DFT results

Calculations on wolframite-type InVO4 (P2/c) with HSE12s yield a calculated bandgap energy of 3.3 eV.